DFT results

Within r2SCAN, layered-hexagonal Al0.75Sc0.25N (constrained flat) with O at a 6.25% anion-site fraction and cation vacancies at a 2.08% cation-site fraction for charge balance (0% biaxial strain relative to the wurtzite phase's (0001) plane, one Al35Sc12N45O3 SQS cell) (remark: not checked against measurements) is found to have an a of 3.225 Å and a unit-cell dimension along the c axis of 4.481 Å.
LiIr3 [No. 44] was studied in r²SCAN + spin-orbit coupling (remark: not checked against measurements), where its SF, summed over both spins equals 36.1 Å⁻², its average Fermi velocity equals 5.52 ×10⁵ m/s and its density of states at the Fermi level equals 0.649 states/(eV atom).
Within DD-RSH-CAM, the point defect Ti_{Si} in zircon-type ZrSiO4 (remark: this charge state isn't settled) is found to have a minimum Ti–O interatomic distance in charge state -2 of 1.92 Å and an off-center displacement of Ti (charge state -2) of 0.00 Å.
Within LAK on r²SCAN geometries, an O atom (bonded to 2 In and 1 Zn at 2.06 to 2.11 Å) in amorphous In-Zn-O with In:Zn = 2:1 (quenched, defect-free, sample ID 7) (remark: such values missed their lab check; a learned potential made the glass) is found to have a ¹⁷O NMR quadrupolar coupling parameter C_Q of -1.61 MHz.
An O atom (of a hydroxyl; neighbours Ga at 1.97 Å (which has 4 O), Ga at 2.04 Å (4 O), Zn at 2.09 Å (4 O); H at 1.002 Å; 1.0 Å from the defect) at interstitial H (charge -1; as a hydroxyl; nearest metals Ga at 2.3 Å, Zn at 2.6 Å, Ga at 2.6 Å, In at 2.8 Å and Zn at 2.9 Å) in amorphous In-Ga-Zn oxide (In:Ga:Zn = 1:4:1) was studied in LAK on r²SCAN geometries (remark: such values missed their lab check; a learned potential made the glass; metals trap two of the electrons, and in HSE06 such forms are almost never as stable as charge +1; includes a lasting rearrangement of the glass), where its ¹⁷O NMR quadrupolar coupling parameter C_Q equals -4.63 MHz and its electric field gradient asymmetry parameter equals 0.73.
Within LAK on r²SCAN geometries, an O atom (bonded to 3 In and 1 Zn; 3.56 Å from the defect) at two interstitial H from a split H2 (charge 0; as one H on metal and a hydroxyl; the metals nearest to either H are In at 1.8 Å, Zn at 2.3 Å, Zn at 2.4 Å, In at 2.8 Å and In at 2.8 Å) in amorphous In-Zn-O with In:Zn = 5:1 (remark: such values missed their lab check; a learned potential made the glass) is found to have a ¹⁷O NMR quadrupolar coupling parameter C_Q of 1.33 MHz.
the reaction Ni(tmeda)Cl2* → Ni(tmeda)Cl* + Cl* on Ni/Si-terminated NiSi(111) precovered with 2.6 N(CH3)2 per nm² (1.54 nm² cell, tmeda: tetramethylethylenediamine) was studied in harmonic transition-state theory on RPBE//rev-vdW-DF2 (remark: an adsorbed state may be short-lived; the barrier may be too high, as the path starts above the reactants' lowest state; may be too fast, as any rise to the separated fragments isn't counted; may be bound too weakly, as this method favours another spin; the reactant is unbound in this method, so this means little), where its 200 °C forward rate constant, log10(k/s⁻¹) equals -5.6, its 300 °C forward rate constant, log10(k/s⁻¹) equals -2.5 and its 400 °C forward rate constant, log10(k/s⁻¹) equals -0.2.
Within DD-PBE0 on HSE06 geometries, the Au_{Si}-Ge_{Si} complex in c-silicon (charge +1, spin 1, about Cs symmetry, nucleus: Si with 4 Si at 2.35 to 2.36 Å, 5.94 Å from the atom with the most spin, mean of 4 alike) (remark: the ground state is unsure; the isotropic part lacks core polarization) is found to have a ²⁹Si isotropic hyperfine coupling constant of -7.97 MHz and a ²⁹Si anisotropic HFCC A_aniso (A∥ = A_iso + 2A_aniso) of -2.25 MHz.
CH3 on C6H6/Mo(110) at a precoverage of 1.7 C6H6/nm² (surface cell area 1.75 nm²) was studied in optB88-vdW//rev-vdW-DF2 (remark: the same calculation in rev-vdW-DF2 missed its lab check on clean surfaces; the clean surface's cell may differ in width), where its adsorption energy penalty vs. the clean surface (positive = weaker binding) equals 0.08 eV.
inward diffusion of Cl at the Co/Si-terminated CoSi(100) surface (1.3 Cl atoms/nm², from its most stable site on the surface to that 2.15 to 4.3 Å deep) was studied in RPBE + harmonic transition-state theory on rescaled rev-vdW-DF2 geometries and vibrations (remark: not checked against measurements; a lower route may have been missed; the saddle leads to a state with a displaced host atom), where its common logarithm of the first-order rate constant (s⁻¹) at 200 °C equals -91.8, its common logarithm of the first-order rate constant (s⁻¹) at 300 °C equals -73.8 and its common logarithm of the first-order rate constant (s⁻¹) at 400 °C equals -61.1.
Within r²SCAN+rVV10//rev-vdW-DF2, the reaction Ti(N(CH3)2)4* → Ti(CH3NCH2)(N(CH3)2)3* + H* on Si-terminated C54-TiSi2(111) precovered with 8.8 Si per nm² (surface cell area 1.82 nm²) (remark: the same calculation in rev-vdW-DF2 missed its lab check on clean surfaces' barriers; the search may have missed a lower arrangement of the layer; the clean surface was searched harder than the layer; it binds differently on the clean surface) is found to have a transition-state destabilization relative to the clean surface, both energies referenced to the gas (positive = less stable) of 0.00 eV.
Within HISS + one-dimensional multiphonon theory with HSE06 coupling, the C_{O}-Sn_{Hf} complex in monoclinic hafnium oxide (at the O site with 3 Hf neighbors (average distance 2.08 Å), spin moment 1 μB in the +3 charge state and 0 μB in the +2 charge state) (remark: it has rearranged away from the named sites; one charge is never the lowest (negative U); other routes probably dominate; such values missed their lab check badly, and real capture can be far faster) is found to have a direct multiphonon electron capture cross-section at 300 K, charge state +3 of 4.6e-23 cm².